Computed values

crystal; space group; system; theory; remark; result
Cs-Ba-Pt-Au compound Cs2Ba8Pt3Au7; Amm2; (001) face; DFT-PBE; -; surface energy per unit area 0.03 J/m2
Na-Hf-Pd compound NaHf3Pd5; P4/nmm; (001) face; r²SCAN+rVV10; -; surface energy per unit area 0.23 J/m2
copper hafnium sulfide Cu4HfS4; P-42m; -; HSE06+D3; -; formation energy -0.64 eV/atom
Zr on nitride planes Al·Al·Al·Al·Al·Al·Al·Al·Al·Al·Ga on GaN at +0.5% strain, In in channel plane 4; -; -; our DFT code (LDA); planes in order from the GaN; "sheet carrier density ns 43.4 10¹²/cm²; average ΦB 1.41 eV; minimum nitride-plane buckling 0.53 angstrom; 2DEG depth 7.13 angstrom; subband spacing 0.959 eV"
Si: the Si(001) surface with 2 Cl and 1 Si added, structure 87a110; -; -; our DFT code (PBEsol); -; E − E_start -0.32 eV
TlSbO3; Fd-3m; -; DFT-HSE06; -; calculated minimum direct band gap 1.30 eV
GaAs containing 1.1×10¹⁵ zinc atoms per cm³ and subjected to +0.27% strain; -; -; VASP (r²SCAN); -; "Eb 24.5 meV; root-mean-square radius 4.01 nm; impurity freeze-out temperature 54.3 K"
HfBrCl; R-3m; -; HSE06+D3; -; "calculated minimum direct band gap 2.15 eV; density 7.57 g/cm³; decomposition energy ΔEd (compound minus competing phases) 24 meV per atom"
BaGeH; Cmcm; -; r²SCAN+rVV10; -; "density 4.89 g/cm³; decomposition energy ΔEd (compound minus competing phases) 56 meV per atom; cohesive energy (E_coh) 3.47 eV/atom; electronic DOS g(EF) 0.27 per eV per atom"
SiO2 (ATO framework) with 4 NH linkages; -; -; our DFT code (PBE-D3); -; "K (uniform strain) 21.3 GPa; refractive index (RI) 1.484; static dielectric constant 3.93"
ordered BeTe0.25Se0.75(110) slab; P-43m; -; band alignment in G0W0 (on r²SCAN's bands); -; G0W0 ionization potential 6.92 eV
CsAu2Ge2; I4/mmm; (103) surface; DFT-PBE; -; electron work function 2.95 eV
Li–O in 10 nm of Al5Ga12In19N36; -; -; VASP (PBE+U); -; "transition level referenced to the VBM 0.7883 eV; base-10 logarithm of the SRH lifetime τ_SRH -9.07 s; log10 internal QE at 10 A/cm^2 drive -2.03 %"
Ba3PbNd8Pd4O20; Pnc2; -; DFT-r2SCAN; -; atomic volume 15.1 Å³ per atom
manganese vanadium oxide MnV2O7; C2/m; -; r²SCAN+U; -; formation energy -2.07 eV/atom
YZrSb; I4/mmm; -; DFT-r2SCAN; the magnetic order is undecided; magnetic moment per atom 0.13 Bohr magnetons per atom